Simulation summary

CdHgTe2 (cadmium mercury telluride) in P2_1/c by rVV10 → electron effective mass m* 0.20 m_e
Te2As2S in R-3m by LDA → electron effective mass m* 0.09 m_e
SnPb2O4 (tin lead oxide) in P1 by rev-vdW-DF2 (remark: doubtful) → electron effective mass m* 0.97 m_e
Cs2SnCl4I2 in I4/mmm by r2SCAN → electron effective mass m* 0.44 m_e